Ruddlesden-Popper Sr₃Fe₂O₆, element: Fe; PBEsol+U+V (U and V by linear response); largest magnetic moment on any atom calculated with PBEsol+U+V: 3.64 μ_B